First-principles data

ωB97M-V//r2SCAN+rVV10 run on GeH₄ on α-cristobalite SiO₂(101) with 4.9 single silanols per nm², undissociated, 0.61 molecules/nm² (remark: the same calculation in r2SCAN+rVV10 missed its lab check) finished: adsorption energy (negative if bound) = -0.23 eV